Computed values

crystal & symmetry & case & theory & remark & result \\
\hline
bare (110) face of GaAs & - & C atom (bonded to O, and to Ga of the surface) of intact adsorbed CO, at a coverage of 0.74/nm² & PBEsol ΔSCF on r2SCAN+rVV10 geometries & not checked against measurements; less sure, as electrons probably drifted into a level that the hole pulls down & core-level C 1s binding-energy shift (relative to C bonded to O in gaseous CO) -4.38 eV \\
amorphous oxide with a metal composition of In:Ga:Zn = 3:1:2 & - & Zn atom (bonded to 4 O and 1 H; to 4 O without the defect; 1.90 Å from the defect) at two interstitial H from a split H2 (charge 0; as one H on metal and a hydroxyl; the metals nearest to either H are Zn at 1.6 Å, Zn at 1.9 Å, Ga at 2.3 Å, Zn at 2.5 Å and In at 2.7 Å) & r²SCAN & such values missed their lab check; a learned potential made the glass; includes a lasting rearrangement of the glass & quadrupole coupling C_Q of ⁶⁷Zn -28.5 MHz; field-gradient asymmetry η 0.29 \\
an intermediate of the gas-phase ligand exchange RhCl(PF3)2 + SiH(CH3)3 → RhH(PF3)2 + SiCl(CH3)3 & - & singlet, whose only reacting bonds are the old Rh-Cl and the new Rh-H & ωB97X-D3(BJ) & - & Si-Cl distance (bond that the reaction forms) 3.37 Å; Si-Cl Mayer bond order (bond that the reaction forms) 0.00 \\
bixbyite In$_2$O$_3$ & - & mercury on the indium site, at the In site with 6 O neighbors (average distance 2.19 Å), spin moment 1 μB in the 0 charge state and 0 μB in the -1 charge state & HSE & - & transition level above valence band (0/-1) 1.54 eV; transition level below conduction band (0/-1) 1.06 eV \\
P atom migration along the coincidence-matched Rh(111)/TiN(111) heterointerface with N-terminated TiN & - & lattices matched 16:13 by surface cells, in-plane rotation 13.9°, TiN lattice strained to fit by -0.4% and -0.4% & r²SCAN & this method missed its lab check; an idealized interface & energy of the substitutional P above the most stable state of P there 0.00 eV; energy of the pair of substitutional P and a vacancy on Rh sites above the most stable state of P there 0.12 eV \\
aqueous cleavage of the Ge-O bond of Ge(GeH3)3-OGeH3 (a cluster model of germanium's native oxide) by H2O2 (keeping its O-O bond) & - & 3 extra explicit H2O, [etchant] = 1 M, associative alternative to the lowest pathway found & LC-ωPBE-D3(BJ)/SMD//B3LYP-D4 & this method missed its lab check; rough, as a constrained structure stands in for a saddle & Gibbs energy barrier at 25 °C (largest rise from the reactants or any minimum reached first) 112.5 kJ/mol \\
RhAl & Pm$\bar{3}$m, cubic & vacancy-mediated migration of lithium, on the Rh sublattice, in a pair with one Rh vacancy & r²SCAN & not checked against measurements & solute-vacancy binding energy (positive if they attract) 0.07 eV \\
decomposition of chemisorbed or physisorbed Hf(NH$_3$)Br to surface-bound Hf(NH$_2$)Br and H on Hf/N-terminated HfN(100) & - & - & optB88-vdW//rev-vdW-DF2 & this method puts whole depositions too far uphill & reaction energy (each species adsorbed separately) -1.93 eV \\
dissociation of adsorbed HCOOH into HCOO* and H* on Ir(111) bearing 1.9 hexafluoroacetylacetonate per nm² & - & 1.61 nm² cell, hfac: hexafluoroacetylacetonate & harmonic transition-state theory on r2SCAN+rVV10//rev-vdW-DF2 & the same calculation in rev-vdW-DF2 missed its lab check on clean surfaces' barriers; any barrier to entering the layer is left out & log10 of the reaction probability per collision from the gas (300 °C, if the layer doesn't block it) 0.0 \\
clean Ru(0001) & - & band of the antisymmetric C-H stretch of CH2 bonded to C and three Ru (one mode per cell) at the reacting site after the step ZnEt2 → ZnEt* + Et*, supercell cross-section 1.0 nm² & r2SCAN+rVV10 & such values missed their lab check in r2SCAN+rVV10; the product may have lower forms & harmonic wavenumber 2398 cm-1; harmonic wavenumber with D in place of H 1769 cm-1 \\
4H-SiC & - & carbon-on-silicon antisite neighboring fluorine on the carbon site, 4H polytype, charge +2, spin 1/2, on the hexagonal site of Si and the quasi-cubic site of C, about Cs symmetry, nucleus: Si with 4 C at 1.88 to 1.93 Å, 3.03 Å from the atom with the most spin, mean of 2 alike & HSE & the isotropic part lacks core polarization & isotropic ²⁹Si hyperfine coupling a -30.1 MHz; axial ²⁹Si hyperfine coupling b (A∥ = a + 2b) -1.73 MHz \\
polar o-HfO$_2$ with 12.5% of the cations replaced by Y and 3.12% of the O sites left vacant as compensation & - & (111)-oriented film at -2% biaxial strain, single Hf$_{28}$Y$_4$O$_{62}$ special quasirandom structure & r2SCAN+rVV10 & - & density 9.905 g/cm³; effective polar phonon frequency 304 cm-1 \\
wurtzite GaN & P6$_3$mc, hexagonal & strontium on the gallium site, charge +1, spin 1, about Cs symmetry, nucleus: Ga with 4 N at 1.91 to 1.96 Å, 1.96 Å from the atom with the most spin, mean of 2 alike & r2SCAN on HSE06 geometries & the isotropic part lacks core polarization; in a test radical the isotropic part was over 25% off the all-electron value & isotropic ⁶⁹Ga hyperfine coupling a -41.2 MHz; axial ⁶⁹Ga hyperfine coupling b (A∥ = a + 2b) -0.97 MHz \\
HfO$_2$/SiO$_2$/Si(001) stack with La doping in the dielectric & - & O atom (bonded to 2 Si at 1.64 to 1.65 Å with an angle of 141°; 2.0 Å from the defect's centre; at the Si/SiO2 interface at the channel's lower face) at a Si dangling bond (backed by two Si and one O) with added F (charge 0; 0.2 Å into the amorphous SiO2 from the Si/SiO2 interface at the channel's lower face) in a stack & PBEsol ΔSCF on HSE06 geometries & atoms' shifts narrowly missed their lab check; one small model of the interface & core-level O 1s binding-energy shift (relative to the same atom without the defect) 0.14 eV; initial-state part of the O 1s shift (relative to the same atom without the defect) 0.11 eV; final-state (screening) part of the O 1s shift (relative to the same atom without the defect) 0.03 eV \\
amorphous InGaO_x (In/Ga = 1/5) & - & O atom (bonded to 2 In and 1 Ga at 1.84 to 2.06 Å), non-defective cell, melt-quench realization 4 & r²SCAN & such values missed their lab check; a learned potential made the glass & quadrupole coupling C_Q of ¹⁷O 5.06 MHz; field-gradient asymmetry η 0.28 \\
single Ag adatom at an A step (with a square microfacet) of Os(0001) & - & - & RPBE & the same calculation in r2SCAN+rVV10 missed its lab check on metal adatoms & adsorption energy at the step's foot, from the free atom (negative if bound) -2.668 eV \\
gaseous Ta(O)Me & - & name: methyloxotantalum & binary-encounter-Bethe (BEB) theory on G0W0 levels//ωB97X-D3(BJ) & not checked against measurements; spin-contaminated & total electron-impact ionization cross section at 8 eV 0.153 Å²; total electron-impact ionization cross section at 10 eV 0.783 Å²; total electron-impact ionization cross section at 12 eV 1.43 Å²; total electron-impact ionization cross section at 15 eV 2.89 Å²; total electron-impact ionization cross section at 20 eV 5.32 Å²; total electron-impact ionization cross section at 30 eV 8.24 Å² \\
the reaction SiN(CH3)2* → N(CH3)2* + Si* on Ru/Si-terminated CsCl-type RuSi(110) precovered with 14.4 Si per nm² & - & 0.97 nm² cell & harmonic transition-state theory on rev-vdW-DF2 & this method missed its lab check on clean surfaces' barriers; the surface itself rearranges; an adsorbed state may be short-lived & log10 of the backward rate constant in s⁻¹ (300 °C, per site at unit coverages) 5.2 \\
InF3(01-12) & - & reaction In(tfac)* + 2 F* → In vacancy + InF2(tfac)(g) (tfac = trifluoroacetylacetonate) at a top In atom (originally bonded to 6 F), 1.17 nm² cell & r2SCAN+rVV10 & not checked against measurements & desorption energy of the etch product 4.63 eV \\
ZrSiO$_4$ & I4$_1$/amd, tetragonal & tantalum interstitial defect & DD-RSH-CAM & a lower state may be missing; spin-orbit coupling matters here, and is left out; less sure for a partly filled d or f shell; an unsure finite-size correction; a charge may not be stable; this method missed its lab check & transition level above valence band (+5/+4) 3.77 eV; transition level below conduction band (+5/+4) 4.23 eV \\
tetragonal SrTiO$_3$ & - & molybdenum on the titanium site, charge +1, spin 1/2, about C1 symmetry, nucleus: Ti with 6 O at 1.89 to 2.02 Å, 3.92 Å from the atom with the most spin & r2SCAN on HSE06 geometries & some of the distortion may be the host's own & net spin on the atom (in its Voronoi cell) 0.043 electrons \\
Pt interstitial in a-Ti$_{47}$N$_{33}$O$_{20}$ & - & relaxed from the largest voids, site-averaged & r²SCAN & a learned potential made the glass & Bader charge of Pt (at rest) -1.20 e; Bader volume of Pt (at rest) 25.3 Å³; magnetic moment of Pt (at rest) 0 μB; distance from Pt to its nearest atom (at rest) 2.36 Å \\
surface reaction O$_2$(a) → 2 O(a) on rhodium (111) precovered with 2.5 Me-amd per square nanometre & - & 1.57 nm² cell, Me-amd: N,N'-dimethylacetamidinate & optB88-vdW//rev-vdW-DF2 & the same calculation in rev-vdW-DF2 missed its lab check on clean surfaces' barriers; the clean surface's value is doubtful; the clean surface's cell may differ in width & energy of the transition state less that on the clean surface, both relative to the gas -0.35 eV \\
Al/Nb co-substituted Sr$_5$Ti$_4$O$_{13}$ (Ruddlesden-Popper phase, 1 Al and 1 Nb replacing Ti in 2 f.u.) & - & relaxed to zero stress, lowest-energy configuration sampled, SG C2 & r2SCAN+rVV10 & not checked against measurements & mean bond length of Sr 2.713 Å; shortest bond of Sr 2.472 Å; effective coordination number of Sr 10.6; largest displacement of Sr from its ideal site 0.04 Å; mean bond length of Ti 1.949 Å; shortest bond of Ti 1.888 Å \\